First-principles data

In2Te5(I) (Cc) was studied in r2SCAN+SOC, where its valence spin splitting equals 27 meV, its valence spin splitting coefficient α equals 0.64 eV Å and its conduction spin splitting equals 82 meV.
Ag7S2BrCl2 (Imm2) was studied in r2SCAN+SOC, where its valence spin splitting equals 4 meV and its conduction spin splitting equals 0.00 meV.
Within r2SCAN+SOC, Tl2LiKCl8 (I-4) is found to have a valence spin splitting of 0.00 meV and a conduction spin splitting of 0.00 meV.
U3MgNa4N8 (R-3m) was studied in r2SCAN+SOC, where its valence spin splitting equals 0.00 meV, its valence spin splitting coefficient α equals 0.00 eV Å, its conduction spin splitting equals 0.00 meV and its conduction spin splitting coefficient α equals 0.00 eV Å.
IrRbS2 (R-3m) was studied in r2SCAN+SOC, where its valence spin splitting equals 0.00 meV, its valence spin splitting coefficient α equals 0.00 eV Å, its conduction spin splitting equals 0.00 meV and its conduction spin splitting coefficient α equals 0.00 eV Å.
Y2Ag3BiS6 (C2/m) was studied in r2SCAN+SOC, where its valence spin splitting equals 0.00 meV, its valence spin splitting coefficient α equals 0.00 eV Å, its conduction spin splitting equals 0.00 meV and its conduction spin splitting coefficient α equals 0.00 eV Å.
RbAg2AsO4 (I-42m) was studied in r2SCAN+SOC, where its valence spin splitting equals 0.00 meV and its conduction spin splitting equals 0.00 meV.
Within r2SCAN+SOC, gallium(III) selenide (P6122) is found to have a valence spin splitting of 0.00 meV and a conduction spin splitting of 0.00 meV.
Within r2SCAN+SOC, ReK3TeO8 (R3m) is found to have a valence spin splitting of 0.00 meV and a conduction spin splitting of 35 meV.
Tl6PbCl8 (R-3) was studied in r2SCAN+SOC, where its valence spin splitting equals 0.00 meV, its valence spin splitting coefficient α equals 0.00 eV Å, its conduction spin splitting equals 0.00 meV and its conduction spin splitting coefficient α equals 0.00 eV Å.
LaAg3(CN)6·3H2O (P63/mcm) was studied in r2SCAN+SOC, where its valence spin splitting equals 0.00 meV, its valence spin splitting coefficient α equals 0.00 eV Å, its conduction spin splitting equals 0.00 meV and its conduction spin splitting coefficient α equals 0.00 eV Å.
ZrI2 (Pmn21) was studied in r2SCAN+SOC, where its valence spin splitting equals 14 meV and its conduction spin splitting equals 6 meV.
Within r2SCAN+SOC, Cd2OSe (I-42d) is found to have a valence spin splitting of 0.00 meV, a valence spin splitting coefficient α of 0.08 eV Å and a conduction spin splitting of 0.00 meV.
Within r2SCAN+SOC, SnNaP (P63mc) is found to have a valence spin splitting of 16 meV and a conduction spin splitting of 43 meV.
C3H4KN3O4 (C2/m) was studied in r2SCAN+SOC, where its valence spin splitting equals 0.00 meV, its valence spin splitting coefficient α equals 0.00 eV Å, its conduction spin splitting equals 0.00 meV and its conduction spin splitting coefficient α equals 0.00 eV Å.
Within r2SCAN+SOC, Rb3BP2 (C2/c) is found to have a valence spin splitting of 0.00 meV, a valence spin splitting coefficient α of 0.00 eV Å, a conduction spin splitting of 0.00 meV and a conduction spin splitting coefficient α of 0.00 eV Å.
CuBaNaO2 (P2/c) was studied in r2SCAN+SOC, where its valence spin splitting equals 0.00 meV, its valence spin splitting coefficient α equals 0.00 eV Å, its conduction spin splitting equals 0.00 meV and its conduction spin splitting coefficient α equals 0.00 eV Å.
Within r2SCAN+SOC, AgLiBr2 (P-4m2) is found to have a valence spin splitting of 7 meV, a valence spin splitting coefficient α of 0.16 eV Å and a conduction spin splitting of 0.00 meV.
Within r2SCAN+SOC, RbNbV2O8 (Pnma) is found to have a valence spin splitting of 0.00 meV, a valence spin splitting coefficient α of 0.00 eV Å, a conduction spin splitting of 0.00 meV and a conduction spin splitting coefficient α of 0.00 eV Å.
Within r2SCAN+SOC, AuKBr2 (R-3m) is found to have a valence spin splitting of 0.00 meV, a valence spin splitting coefficient α of 0.00 eV Å, a conduction spin splitting of 0.00 meV and a conduction spin splitting coefficient α of 0.00 eV Å.
PdSiSe3 (C2/m) was studied in r2SCAN+SOC, where its valence spin splitting equals 0.00 meV, its valence spin splitting coefficient α equals 0.00 eV Å, its conduction spin splitting equals 0.00 meV and its conduction spin splitting coefficient α equals 0.00 eV Å.
Cs2RbIn9 (I-4m2) was studied in r2SCAN+SOC, where its valence spin splitting equals 55 meV and its conduction spin splitting equals 21 meV.
K2CdTe2O6 (R-3m) was studied in r2SCAN+SOC, where its valence spin splitting equals 0.00 meV, its valence spin splitting coefficient α equals 0.00 eV Å, its conduction spin splitting equals 0.00 meV and its conduction spin splitting coefficient α equals 0.00 eV Å.
Within r2SCAN+SOC, GaLiSiF6 (P312) is found to have a valence spin splitting of 2 meV and a conduction spin splitting of 0.00 meV.